Computed values

compound  space group  method  result
KVO3  Pbcm  r²SCAN  mean on-site force constant Φ<sub>ii</sub> of K 37 N/m; mean on-site force constant Φ<sub>ii</sub> of V 795 N/m; mean on-site force constant Φ<sub>ii</sub> of O 254 N/m
Zn4InGaO7  P63/mmc  r²SCAN  mean on-site force constant Φ<sub>ii</sub> of Zn 170 N/m; mean on-site force constant Φ<sub>ii</sub> of In 271 N/m; mean on-site force constant Φ<sub>ii</sub> of Ga 322 N/m; mean on-site force constant Φ<sub>ii</sub> of O 208 N/m
Ba<sub>4</sub>NiO<sub>6</sub>  R-3c  r2SCAN+U  mean on-site force constant Φ<sub>ii</sub> of Ba 111 N/m; mean on-site force constant Φ<sub>ii</sub> of Ni 370 N/m; mean on-site force constant Φ<sub>ii</sub> of O 116 N/m
ClH<sub>2</sub>O<sub>2</sub>Tm  P2<sub>1</sub>/m  r2SCAN+rVV10  mean on-site force constant Φ<sub>ii</sub> of Tm 235 N/m; mean on-site force constant Φ<sub>ii</sub> of O 394 N/m; mean on-site force constant Φ<sub>ii</sub> of H 274 N/m; mean on-site force constant Φ<sub>ii</sub> of Cl 70 N/m